Computed values

At the r2SCAN+rVV10 level, Li2SiSe3 [Cmc2_1] shows a shear modulus of 15 GPa and a Young's modulus of 38 GPa.
At the r2SCAN+rVV10, harmonic level, ThSb3N [P4/nmm] shows a lowest optical phonon at Γ (negative if imaginary) by r2SCAN of -33 cm⁻¹, a highest phonon at Γ without the LO shift by r2SCAN of 463 cm⁻¹, a lowest phonon among the waves that double the cell (negative if imaginary) by r2SCAN of -29 cm⁻¹, a most imaginary phonon (negative, or 0 if there is none) by r2SCAN of -33 cm⁻¹ and a top of the phonon spectrum by r2SCAN of 589 cm⁻¹.
At the r2SCAN meta-GGA level, LiSn4Se8 [R-3m] shows a volume of 26 Å³/atom.
According to HSE06 with spin-orbit coupling, TlBiS2 [R-3m] has a calculated band gap of 0.3 eV. Measurements on TlBiS2 (R-3m) find a band gap of 0.4 eV.
At the DFT (PBEsol) level, CsNi16Al10Te2 [P4/mmm] shows a shear modulus of 42 GPa and a Young's modulus of 110 GPa.
At the r2SCAN+rVV10 level, the (001) surface plane of Ca4Bi2O [I4/mmm] shows an ionization energy of 3.8 eV.
According to r2SCAN meta-GGA, the (001) surface of Bi2CoIrSe2 [P21] has an adsorption energy of whole H2 in r2SCAN of -0.46 eV.
At the r2SCAN meta-GGA level, Hf2CoBi [P4/nmm] shows a density of 11.92 g/cm³, an energy above competing phases of 132 meV/atom, a cohesive energy of 5.14 eV/atom and a states at Fermi level of 0.60 per eV per atom.
According to r2SCAN meta-GGA, RaSi2S5 [I-42d] has a net moment of 0.0 μB/atom.
At the r2SCAN meta-GGA level, Ti4Re2O [Fd-3m] shows a bulk modulus of 213 GPa.
According to r2SCAN meta-GGA, Cr3Ru2HgGe [P4/nmm] (remark: the magnetic order is undecided) has a largest atomic moment of 2.28 μB, a magnetisation of 0.13 T and a size of the spin polarisation at Fermi level of 42 %.
According to r2SCAN meta-GGA, CaCu2O2 [I4_1/amd] has a binding energy of a hydrogen-like donor of 11.2 meV, an orbital radius of a hydrogen-like donor of 32.8 Å and a static permittivity that screens a point charge of 20.1.
At the r2SCAN meta-GGA level, CsNa2Ba2H4I2Cl [I4/mmm] shows a net moment of 0.0 μB/atom.
According to r2SCAN meta-GGA, Li3CuGa2Al2Ge8N16 [P1] has an energy of formation of -0.6 eV/atom.
According to r2SCAN meta-GGA, the (110) surface plane of VCr2 [I4/mmm] has a surface energy of 2.7 J/m2.
According to a learned potential, on slabs that it relaxed and DFT didn't, BaSrAs [R-3m] has a mean surface energy of the equilibrium shape, from slabs that a learned potential relaxed and DFT didn't of 0.35 J/m², a share of the equilibrium shape on its main form of face, from slabs that a learned potential relaxed and DFT didn't of 33 %, a flatness of the equilibrium shape, from slabs that a learned potential relaxed and DFT didn't of 1.91, an elongation of the equilibrium shape, from slabs that a learned potential relaxed and DFT didn't of 1 and a sphericity of the equilibrium shape, from slabs that a learned potential relaxed and DFT didn't of 0.85.